* amorphous Ga2O3, O atom (neighbours Ga at 1.81 Å (which has 4 O), Ga at 1.85 Å (4 O), Ga at 2.01 Å (4 O); 2.73 Å from the defect) at an O vacancy (charge +1; the missing O was bonded to 3 Ga; nearest metals Ga at 1.7 Å, Ga at 1.9 Å, Ga at 2.5 Å, Ga at 3.0 Å and Ga at 3.5 Å): r2SCAN meta-GGA (remark: not checked against measurements; a learned potential made the glass; this form is never the stable one in HSE06) Fermi contact coupling A_iso of ¹⁷O -38.6 MHz, principal ¹⁷O HFCC (smallest in magnitude) -27.6 MHz, ¹⁷O hyperfine tensor eigenvalue of second-largest magnitude -27.7 MHz, ¹⁷O HFC tensor principal value of greatest magnitude -60.6 MHz
* the reaction Ru(C6H6)(chd)(g) + 31/2 O2(g) → Ru(s) + 12 CO2(g) + 7 H2O(g), chd: 1,3-cyclohexadiene: ωB97M-V with measured sublimation enthalpies (remark: this method missed its lab check) Δ_rH(298 K) -68.07 eV
* pristine aluminum (111) substrate, surface Al atom (bonded to 6 Al, and to Cl of the adsorbate; 0.3 Å above the adsorbate-free surface's top heavy atom) beside the adsorbed product of the step MoO2Cl2 → MoO2Cl* + Cl*, coverage 0.91 per nm²: PBEsol ΔSCF on r2SCAN+rVV10 geometries (remark: its lab check passed, but had no case like this; not fully relaxed in its magnetic state; the product may have lower forms) E_B(Al 2p3/2) (E_F = 0, calibrated to one experimental line) 73.08 eV, Al 2p3/2 binding energy shift relative to the substrate peak 0.44 eV
* diamond-cubic germanium, Rh_{Ge} defect, net spin 0 μB at charge +1 and 1 μB at charge 0: DD-r2SCAN + one-dimensional multiphonon theory with HSE06 coupling (remark: the carrier changes its orbital on the way; from an extrapolated curve; such values missed their lab check badly, and real capture can be far faster) direct multiphonon hole capture cross-section at 300 K, charge state 0 2e-15 cm²
* amorphous HfO2 with a surface OH density of 6.7 nm⁻², O atom (bonded to H and C, and to Hf of the surface; donating an H bond to O) of intact adsorbed BuOH, coverage 0.84 per nm²: PBEsol ΔSCF on r2SCAN+rVV10 geometries (remark: its lab check passed, but had no case like this; one small patch, and a learned potential made the glass) O 1s core ionization energy (relative to the vacuum level of the surface with no adsorbate, calibrated using one experimental peak) 537.48 eV, O 1s binding energy shift relative to the substrate peak 2.97 eV
* polar Pca2₁ HfO2 with cation-site fractions of 3.12% Sc and 3.12% Ta, stress-free, one quasi-random Hf30ScTaO64 cell, uniform polarization reversal with the polar and spacer layers swapping roles: HSE06 on r2SCAN+rVV10 geometries calculated energy band gap (at the transition state) 5.92 eV
* the reaction CNH* → CN* + H* on Si-terminated Mo5Si3(110): harmonic transition-state theory on RPBE//rev-vdW-DF2 log10 of the forward rate coefficient in s⁻¹ at 200 °C 6.8, log10 of the forward rate coefficient in s⁻¹ at 300 °C 7.9, log10 of the forward rate coefficient in s⁻¹ at 400 °C 8.7, common logarithm of the rate constant of the back reaction in s⁻¹ per site, at 300 °C and unit coverages 3.0
* the gas-phase dissociative electron attachment e⁻ + AlH2(SiH3) → AlH2 + SiH3⁻: ωB97M-V//ωB97X-D3(BJ) (remark: not checked against measurements) thermochemical reaction threshold ΔE(0 K) 1.57 eV